We ran B3LYP-D4/C-PCM with no outer waters on [Mo(C6H4O2)(OH)2(H2O)2] in water (distorted octahedral, triplet, ligand bound by 2 phenolic O; ligand, in any protonation state: catecholate) and found that its shortest bond length from Mo to the ligand's phenolic O is 1.993 Å, its longest bond length from Mo to the ligand's phenolic O is 2.031 Å, its shortest bond length from Mo to hydroxide is 1.918 Å, its longest bond length from Mo to hydroxide is 1.951 Å, its shortest bond length from Mo to water is 2.210 Å and its longest bond length from Mo to water is 2.302 Å.